DFT results

| compound | space group | system | method | remark | specific surface energy [J/m2] |
|---|---|---|---|---|---|
| tetragonal Mo₂IrCo(110) surface | P4/mmm | 7.6 Å thick film | HSE06 | doubtful: it includes the strain energy of another functional's geometry | 3.37 |
| Hf4IrAu | P4/mmm | (110) surface, 9.1 Å film | SevenNet-0 (machine-learned potential) | - | 1.53 |
| tetragonal Ag₈Al(100) surface | I4/mmm | 17.1 Å thick film | PBEsol | - | 1.17 |
| Cs2PtF6 | P-3m1 | (11-20) surface, 6.2 Å film | TM | doubtful: it includes the strain energy of another functional's geometry | 0.33 |
| rhombohedral MgCdZn₂Te₄(112̄0) surface | R3m | 4.4 Å thick film | PET-OMat-S (machine-learned potential) | - | 0.18 |
| V2Rh3 | Immm | (010) surface, 7.1 Å film | r2SCAN | doubtful: it includes the strain energy of another functional's geometry | 2.86 |
| tetragonal Ta₄Al₅(110) surface | I4/mmm | 12.5 Å thick film | PBEsol | - | 2.60 |
| trigonal Al₄AsSb₃(112̄0) surface | P3m1 | 6.4 Å thick film | PBEsol | - | 0.59 |
| AlB2-type yttrium diboride(101̄1) surface | - | 6.8 Å thick film | HSE06 | doubtful: it includes the strain energy of another functional's geometry | 1.94 |
| tetragonal V₂Au₃(110) surface | P4/nmm | 9.3 Å thick film | r2SCAN | not the ground state; doubtful | 1.11 |
| tetragonal SrMg₂Y(110) surface | P4/mmm | 11.1 Å thick film | MACE-MPA-0 (machine-learned potential) | - | 0.57 |
| Sc5ZrRh4 | P4/mmm | (110) surface, 9.0 Å film | r²SCAN+SOC | doubtful: it includes the strain energy of another functional's geometry | 1.61 |
| orthorhombic TiTa₅W₆(001) surface | Immm | 13.6 Å thick film | vdW-DF2 | doubtful: it includes the strain energy of another functional's geometry | 2.40 |
| tetragonal MgHfPt₂Bi₂(110) surface | I4̄2d | 6.8 Å thick film | r2SCAN | doubtful: it includes the strain energy of another functional's geometry | 1.10 |
| rhombohedral Sc₂SbS(112̄0) surface | R3m | 3.7 Å thick film | mBEEF | doubtful: it includes the strain energy of another functional's geometry | 0.73 |
| monoclinic ScGaN₂(010) surface | C2/m | 6.2 Å thick film | PBEsol | doubtful: the cells may differ in a second way, such as a distortion that only some of them made, so their differences needn't come from the stated change | 2.19 |
| tetragonal Pt₂AgZn₂(101) surface | P4/mbm | 10.5 Å thick film | PBEsol | - | 1.71 |
| orthorhombic LaGa₂Al₄(100) surface | Cmmm | 6.3 Å thick film | HSE06 | doubtful: it includes the strain energy of another functional's geometry | 0.87 |
| Co7Ga3 | C2/m | (010) surface, 4.0 Å film | PBEsol | - | 1.97 |
| tetragonal HfGeSe(100) surface | P4/nmm | 3.7 Å thick film | r2SCAN | - | 0.82 |
| tetragonal MgTaRh₂(110) surface | P4/mmm | 6.4 Å thick film | PBEsol+SOC | - | 2.04 |
| Fe2Co2PtNi | P-3m1 | (10-10) surface, 14.0 Å film | WC | doubtful: it includes the strain energy of another functional's geometry | 2.42 |
| tetragonal IrNiCu₂(110) surface | P4mm | 7.4 Å thick film | PBEsol | - | 2.42 |
| rhombohedral Y₂Ga₃Al₃(0001) surface | R3̄m | 9.3 Å thick film | MS0 | doubtful: it includes the strain energy of another functional's geometry | 1.12 |